- beta-Ga$_2$O$_3$, N–S complex (N$_\text{O}$–S$_\text{O}$), charge +3, at a 3-fold site of O, C1 symmetry, atom: the defect's S, with 1 N, 1 O and 2 Ga as neighbours: DFT-r2SCAN maximum eigenvalue of the atom's 3×3 on-site Hessian block (all other atoms frozen) 37.2 eV/Å², on-site force constant along the intermediate principal axis (all other atoms fixed) 26.1 eV/Å², lowest eigenvalue of the single-atom Hessian (all other atoms frozen) 19.0 eV/Å²